HSE06 on r²SCAN+rVV10 geometries predicts that polar orthorhombic Hf0.5Zr0.5O2 (space group Pca2₁) ((001) thin film under -3% biaxial strain, one quasirandom Hf16Zr16O64 supercell) (remark: not checked against measurements) has a calculated bandgap energy of 5.65 eV. HSE06 on r²SCAN+rVV10 geometries gives O-doped rock-salt (Fm3̄m) AlN with 6.25% O on the anion sublattice and 2.08% charge-compensating vacancies on the cation sublattice (Al47N45O3 cell at its equilibrium lattice parameters) (remark: this method missed its lab check) a calculated bandgap energy (counting any defect levels) of 6.06 eV. HSE06 on r²SCAN+rVV10 geometries predicts that monoclinic P21/c HfO2 with 12.5% cation-site Gd doping and 3.12% of O sites vacant for charge compensation (film constrained in plane to the (111) net of the polar phase, biaxially strained by +2%, own lowest-energy orientation, alloy modeled by one Hf28Gd4O62 SQS) (remark: not checked against measurements; 4f levels left out) has a calculated bandgap energy (counting any defect levels) of 5.35 eV. DFT-LDA gives polar o-HfO2 with 3.12% of the cations replaced by Be and 1.56% of the O sites left vacant as compensation ((111) thin film under +2% biaxial strain, one quasirandom Hf31BeO63 supercell) (remark: not checked against measurements) a calculated bandgap energy (counting any defect levels) of 3.99 eV. DFT-LDA predicts that In-substituted Pbca Hf0.5Zr0.5O2 (antipolar orthorhombic), In/(all cations) = 18.8%, compensating O vacancy site fraction = 4.69% (fully relaxed, single Hf13Zr13In6O61 SQS) (remark: not checked against measurements) has a calculated bandgap energy (counting any defect levels) of 2.82 eV. r²SCAN gives O-deficient orthorhombic Pca2_1 Hf0.25Zr0.75O2 with uncompensated vacancies on 1.56% of the O sites (fully relaxed, single Zr24Hf8O63 SQS) (remark: not checked against measurements) a calculated bandgap energy (counting any defect levels) of 1.70 eV. HSE gives polar o-ZrO2 with 6.25% of the cations replaced by Ni and 3.12% of the O sites left vacant as compensation (fully relaxed, single Zr30Ni2O62 SQS) (remark: not checked against measurements) a calculated bandgap energy (counting any defect levels) of 4.49 eV. DFT-LDA predicts that polar o-Hf0.5Zr0.5O2 with 6.25% of the cations replaced by Ca and 3.12% of the O sites left vacant as compensation ((001) thin film under +2% biaxial strain, one quasirandom Hf15Zr15Ca2O62 supercell) (remark: not checked against measurements) has a calculated bandgap energy (counting any defect levels) of 3.46 eV. DD-PBE0 on r²SCAN+rVV10 geometries gives TiO2 in its anatase form ((100) thin film, +1% in-plane biaxial strain, Imma symmetry) (remark: not checked against measurements) a calculated bandgap energy of 3.52 eV. GGA-PBEsol gives perovskite SrTiO3 with 4 Sr replaced by Ba in a supercell of 8 formula units (one quasi-random cell, (001) film at +1% biaxial strain, space group Ama2) (remark: not checked against measurements; for one orientation of the dopants) a calculated bandgap energy of 2.10 eV. HSE06 on r²SCAN+rVV10 geometries predicts that polar orthorhombic HfO2 with Si substituting for 6.25% of the cations ((001) thin film under -2% biaxial strain, one quasirandom Hf30Si2O64 supercell) (remark: not checked against measurements) has a calculated bandgap energy (counting any defect levels) of 5.96 eV. DFT-LDA gives Al-Ta co-doped m-ZrO2 (P21/c), 6.25 cat% Al and 6.25 cat% Ta (film constrained in plane to the (001) net of the polar phase, biaxially strained by 0%, own lowest-energy orientation, alloy modeled by one Zr28Al2Ta2O64 SQS) (remark: not checked against measurements) a calculated bandgap energy (counting any defect levels) of 3.48 eV. HSE06 on r²SCAN+rVV10 geometries predicts that IL-type (ilmenite) CaSnO3 (fully relaxed, space group R-3) (remark: not checked against measurements; the ilmenite-type cell's phonons weren't tested) has a calculated bandgap energy of 4.90 eV. HSE gives Si-doped t-ZrO2 (P42/nmc) with 6.25% cation substitution and 3.12% of O sites vacant, the vacancies left uncompensated (fully relaxed, single Zr30Si2O62 SQS) (remark: not checked against measurements) a calculated bandgap energy (counting any defect levels) of 2.00 eV. HSE gives monoclinic P21/c Hf0.5Zr0.5O2 with 9.38% cation-site Ni doping and 4.69% of O sites vacant for charge compensation (fully relaxed, single Zr15Hf14Ni3O61 SQS) (remark: not checked against measurements) a calculated bandgap energy (counting any defect levels) of 4.36 eV. DFT-LDA predicts that tetragonal (P42/nmc) Hf0.5Zr0.5O2 with Lu on 18.8% of the cation sites and compensating vacancies on 4.69% of the O sites (stress-free, one quasi-random Hf13Zr13Lu6O61 cell) (remark: not checked against measurements; nearer to cubic than to tetragonal) has a calculated bandgap energy (counting any defect levels) of 3.69 eV.